Simulation summary

Within r2SCAN+rVV10 on rescaled rev-vdW-DF2 geometries, one N atom filling a monovacancy 4.7 Å beneath the Al(111) surface (structural relaxation displaces nitrogen from the site) (remark: the same calculation in rev-vdW-DF2 missed its lab check on pure metals) is found to have a substitution energy (N taken from gaseous NH3 minus 3/2 H2, Al returned to solid Al) of 1.15 eV.
H_O in a-InGaO (In:Ga = 1:5) (24 electron-trapping sites sampled, Fermi level at the CBM) was studied in HISS (remark: a learned potential made the glass; not checked against measurements), where its share of sites whose stable charge is +1 equals 54 % and its share of sites whose stable charge is -1 equals 46 %.
Within r2SCAN+rVV10, an unsupported (110) thin film of polar orthorhombic HfO2 (space group Pmn21) with a thickness of 5 metal-atom layers (3.4 × 5.1 × 3.8 Å cell setting, -1.5% equibiaxial strain, adsorbate-free) (remark: not checked against measurements; the k-mesh can miss a band edge) is found to have an ionisation energy (mean of both faces) of 7.05 eV, an electron affinity (mean of both faces) of 2.88 eV and a calculated band gap (counting any surface states) of 4.17 eV.
The reaction O-H* + Si(NCO)4 → O-Si(NCO)3* + HNCO on a-SiO2 (4.1 OH/nm²) (A = 1.45 nm², P = 10 Pa) was studied in transition-state theory on rev-vdW-DF2//r2SCAN+rVV10 (remark: this method missed its lab check on sticking probabilities; one patch of a glass that a learned potential made; the slab has a lower form), where its log10 of the reverse rate constant in s⁻¹ (250 °C) equals 1.1 and its log10 of the reaction probability per collision (250 °C) equals -10.4.
Within r2SCAN ΔSCF, the nearest metal to an H on metal at an O vacancy holding one H (charge +1) in amorphous indium zinc oxide with an atomic In:Zn ratio of 5:1 (remark: not checked against measurements; a learned potential made the glass) is found to have a scatter (1σ) of the core-level In 3d binding-energy shift (over 4 sites where that is In) of 0.33 eV.
Within r2SCAN-D4/SMD//B3LYP-D4, the Si-N cleavage reaction in the SiN_x wet etch by aqueous H3PO4 (model cluster Si(NH2)2F-NHSiH3) (no further explicit waters, etchant at 1 mol/L, associative path) (remark: this method missed its lab check; probably overstates the barrier, as another protonated group would leave first; ωB97M-V's Si-N barriers are far below those from measured etch rates) is found to have a Gibbs energy barrier at 25 °C (largest rise from the reactants or any minimum reached first, even off the path) of 53.4 kJ/mol and a log10 of the Eyring rate per bond in s⁻¹ (25 °C, 1 mol/L of etchant) of 3.4.
Ca-Ti co-doped wurtzite GaN with 8.33% Ca and 8.33% Ti on the cation sites (no applied stress, one quasirandom Ga40Ca4Ti4N48 supercell, single-domain homogeneous reversal by way of the h-BN-type structure) was studied in HSE06 on r2SCAN+rVV10 geometries, where its calculated band gap (at the transition state) equals 2.63 eV.
an intermediate of the gas-phase oxidative addition Ru(dmbd)(CO)2 + H2 → RuH2(dmbd)(CO)2 (singlet, with both the old and the new bonds; dmbd: 2,3-dimethylbutadiene) was studied in ωB97X-D3(BJ), where its H-H distance (bond that the reaction breaks) equals 0.88 Å, its H-H Mayer bond order (bond that the reaction breaks) equals 0.61, its Ru-H distance (shorter bond that the reaction forms) equals 1.75 Å, its Ru-H Mayer bond order (shorter bond that the reaction forms) equals 0.35, its Ru-H distance (longer bond that the reaction forms) equals 1.76 Å and its Ru-H Mayer bond order (longer bond that the reaction forms) equals 0.35.
Within r2SCAN on HSE06 geometries, P on O's site in MgO (Fm-3m) (charge 0, spin 1/2, about D3d symmetry, nucleus: P with 6 Mg at 2.31 Å, part of the defect and with the most spin) is found to have a net spin on the atom (in its Voronoi cell) of 0.583 electrons.
Interstitial Ti in wurtzite GaN (P63mc) (net spin 0 μB at charge +4 and 1 μB at charge +3) was studied in hybrid DFT (HSE06) (remark: an unsure charge correction; such values missed their lab check), where its emission width at 0 K (electron capture at charge +4) equals 0.46 eV.
an isolated ZrO2(111) slab of 5 cation planes built from the cubic P-43m phase (at +1.5% biaxial strain, bare, held to its symmetry) was studied in r2SCAN+rVV10 (remark: not checked against measurements; keeps its phase only while its symmetry is held), where its mean cation Bader charge in cation layer 1 (counted from the face with the higher vacuum level) equals 2.67 e, its mean cation Bader charge in cation layer 2 (counted from the face with the higher vacuum level) equals 2.70 e, its mean cation Bader charge in cation layer 3 (counted from the face with the higher vacuum level) equals 2.70 e, its mean cation Bader charge in cation layer 4 (counted from the face with the higher vacuum level) equals 2.70 e and its mean cation Bader charge in cation layer 5 (counted from the face with the higher vacuum level) equals 2.67 e.
Within RPBE//r2SCAN+rVV10, the reaction Si-H* + GaMe3 → Si-GaMe2* + CH4 (ligand exchange on a hydrogen-ended surface) on Si0.5Ge0.5(100)-(2×1), with one H on each dimer atom (1.22 nm² cell) (remark: not checked against measurements; one random arrangement of the alloy) is found to have an activation barrier (from the adsorbed state) of 1.14 eV, a transition-state energy (relative to the separated reactants) of 1.50 eV, a reverse barrier (from the adsorbed products) of 1.99 eV and an overall barrier (largest rise from any state to a later one, desorption included) of 1.50 eV.
Within RPBE//rev-vdW-DF2, AlH3Cl_ad → AlH2Cl_ad + H_ad on Al-terminated γ-TiAl (110) (remark: a bond is so stretched that an adsorbate may be little more than its pieces) is found to have an activation barrier from the adsorbed reactant of 0.20 eV.
perovskite SrTiO3 (stress-free, space group R3c, pseudocubic axes a ≤ b ≤ c) was studied in DFT (PBEsol) (remark: the same calculation in r2SCAN+rVV10 missed its lab check; functionals disagree on whether it's polar; the soft mode is very sensitive to the pseudopotentials; the cell is polar, so this may be a frozen ferroelectric's response; its symmetry isn't settled; omits the quantum motion that keeps real SrTiO3 non-polar), where its soft-mode frequency along a equals 23 cm-1, its soft-mode frequency along b equals 23 cm-1, its soft-mode frequency along c equals 23 cm-1, its soft-mode share of the ionic permittivity along a equals 0.11, its soft-mode share of the ionic permittivity along b equals 0.11 and its soft-mode share of the ionic permittivity along c equals 0.44.
Within r2SCAN+rVV10//rev-vdW-DF2, the reaction Ni(iPr-dad)2(g) + 2 SiH3N(CH3)2(g) → NiSi2(s) + 4 CH3C(CH2)NH2(g) + 2 CH3NCH2(g) + 2 C2H4(g) + 2 H2(g) (iPr-dad: 1,4-diisopropyl-1,4-diazabutadiene) (remark: this method missed its lab check, putting depositions too far uphill) is found to have an electronic reaction energy of 3.77 eV, a reaction free energy with each gas at 1 bar (200 °C) of -2.04 eV, a reaction free energy with each gas at 1 bar (300 °C) of -3.17 eV and a reaction free energy with each gas at 1 bar (400 °C) of -4.29 eV.
the aqueous cleavage of the Si-Si bond of Si(SiH3)3-SiH3 (a cluster model of silicon) by F⁻ (3 further explicit waters, etchant at 1 mol/L, direct path with no adduct) was studied in ωB97M-V/SMD//B3LYP-D4 (remark: this method missed its lab check), where its electronic energy of the reactant complex relative to the separated reactants equals -30.1 kJ/mol, its electronic energy of the first transition state relative to the separated reactants (Si-F forms and Si-Si breaks) equals 69.1 kJ/mol, its electronic energy of the intermediate relative to the separated reactants (with the bond broken and a new group on the center) equals 51.8 kJ/mol, its electronic energy of the second transition state relative to the separated reactants (Si-O forms and H transfer) equals 73.2 kJ/mol and its electronic energy of the product complex relative to the separated reactants equals -53.3 kJ/mol.
Within r2SCAN+rVV10, the reaction Si-O + HCl → Si-Cl + H-O of one molecule with one Si-O bond in a-SiO2 with OH:Si = 1:6 (Si36O75H6 cell) (product state for one 1.64 Å Si–O bond chosen for a low-energy transition state, attacked Si bonded to 4 O, leaving O bonded to 2 Si with a bond angle of 125°) (remark: the glass is a bond-switching model) is found to have a distance from the attacked Si to the leaving O of 2.95 Å, a distance from the attacked Si to the molecule's Cl of 2.03 Å, a distance from the molecule's Cl to the transferred H of 2.55 Å and a distance from the leaving O to the transferred H of 0.97 Å.
Within CCSD(T)//ωB97X-D3(BJ), gaseous GaMe2F (name: fluorodimethylgallium) (remark: not checked against measurements) is found to have an adiabatic ionization energy of 9.67 eV, an adiabatic electron affinity of 0.19 eV and an anion vertical detachment energy of 1.15 eV.
Within r2SCAN-D4//ωB97X-D3(BJ), the gas-phase dissociative electron attachment e⁻ + nHexNH2 → CH3CH2CH2CH2CH2CH2NH⁻ + H (parent molecule: hexylamine) (remark: not checked against measurements) is found to have a thermochemical threshold energy at 0 K of 3.43 eV.
Within hybrid DFT (HSE06), an O vacancy near the interface of amorphous HfO2 on amorphous In3GaZn2O8 (1.4 Å into the amorphous HfO2 from interface 2, total charge 0, reaction: the O vacancy + H2 → 2 H on its cations) (remark: one path at one site in one model; not checked against measurements) is found to have a forward barrier of 0.21 eV, a reverse barrier of 1.31 eV and a reaction energy (final less initial state) of -1.10 eV.
Within TASK on r2SCAN geometries, monoclinic β-Ga2O3 (C2/m) with 4.17% of the Ga atoms replaced by Ge (1.6×10²¹ cm⁻³) (neutral dopant in a periodic supercell, site coordinated by 4 O, undoped r2SCAN lattice parameters, Cs site symmetry, without SOC) (remark: not checked against measurements) is found to have a calculated band gap of the undoped host of 4.058 eV.
Within hybrid DFT (HSE06), interstitial H in a stack of orthorhombic Hf0.5Zr0.5O2 between TiN(111) electrodes (1.8 Å from the electrode's outer plane at interface 1, 6.3×10¹³ per cm²) (remark: one site in one model; run without spin) is found to have a number of Bader electrons that the electrode gains from the defect of 0.16 and a Bader charge of the H atom of -0.67 e.
Within rev-vdW-DF2, SiH3 adlayer on the Mo(321) surface (supercell area of 1.11 nm²) is found to have a work function (8.1 per nm²) of 4.81 eV, a mean Bader charge per adsorbate (8.1 per nm²) of -0.36 e, a work function (10.8 per nm²) of 4.86 eV and a mean Bader charge per adsorbate (10.8 per nm²) of -0.28 e.
Within ωB97X-D3(BJ), the vapor-phase ligand metathesis of MoCl4 with Al(CH3)3 giving Mo(CH3)Cl3 and Al(CH3)2Cl is found to have a reaction entropy at 298 K and 1 bar of 15.1 J/(mol K) and a zero-point contribution to the reaction enthalpy of 1.9 kJ/mol.
A B atom (in BCl2; bonded to 2 Cl, and to N of the surface) of the adsorbed product of the step N-H* + BCl3 → N-BCl2* + HCl on β-Si3N4(0001) with 6.0 NH2 and 6.0 NH per nm² (coverage 0.67 per nm²) was studied in HSE06 ΔSCF on r2SCAN+rVV10 geometries (remark: not checked against measurements; the product may have lower forms; less sure, as electrons probably drifted into a level that the hole pulls down), where its core-level B 1s binding-energy shift (relative to B bonded to 3 Cl in gaseous BCl3) equals -3.78 eV.
Within ωB97M-V without VV10//ωB97X-D3(BJ), gaseous VOF3 (name: trifluorooxovanadium) (remark: not checked against measurements) is found to have a mean static electronic polarizability of 5.27 Å³.
Se on the O site in sinoite (Si2ON2) was studied in r2SCAN with HSE06 band edges (remark: the host's gap may be too narrow; the carriers probably lie mostly on the host's atoms), where its transition level above valence band (+1/0) equals 0.82 eV and its transition level below conduction band (+1/0) equals 5.80 eV.
Within DFT (r2SCAN), Rh on the Si site in 4H-SiC (P63mc) (lowest-energy configuration for each charge state) (remark: not checked against measurements) is found to have a lowest principal value of the elastic dipole (positive if it expands the crystal) (charge +1, Fermi level at the valence band top) of 3.7 eV, a middle principal value of the elastic dipole (positive if it expands the crystal) (charge +1, Fermi level at the valence band top) of 7.6 eV and a highest principal value of the elastic dipole (positive if it expands the crystal) (charge +1, Fermi level at the valence band top) of 7.6 eV.
NbBe2 (Fd-3m) (at the r2SCAN equilibrium geometry) was studied in PBEsol + Boltzmann transport with a constant relaxation time (remark: the same calculation in r2SCAN missed its lab check on Hall coefficients for a constant mean free path), where its ordinary weak-field Hall coefficient at 295 K (negative if electron-like) equals -2.64 ×10⁻¹⁰ m³/C.
Within DFT (r2SCAN), a free-standing 0.44 nm diameter [111] nanowire of Ir (Fm-3m) (7 atoms per repeat, 300 K, current along the wire) (remark: not checked against measurements; magnetic here, unlike the bulk, perhaps spuriously; another spin state competes) is found to have a ballistic conductance (Fermi level shifted by -0.2 eV) of 1.00 G₀, a ballistic conductance (Fermi level shifted by -0.1 eV) of 0.658 G₀, a ballistic conductance (Fermi level shifted by +0.1 eV) of 0.886 G₀ and a ballistic conductance (Fermi level shifted by +0.2 eV) of 1.38 G₀.
Na on the Zr site in Pb2ZrTiO6 (R3m) was studied in hybrid DFT (HSE06) (remark: this charge state isn't settled), where its distance from the Na atom to its nearest neighbour, O (charge -3) equals 2.16 Å and its displacement of the Na atom from the lattice site (charge -3) equals 0.14 Å.
Within r2SCAN+rVV10 on rev-vdW-DF2 geometries, an ordered monolayer of the thiol C12H26S (R-SH → RS* + H*, R = dodecyl, H* on a surface anion) on clean AlN(10-10) (remark: this kind of calculation missed its lab check) is found to have a packing density with the lowest energy per molecule (out of 2.59, 3.24 and 4.32) of 2.59 molecules/nm².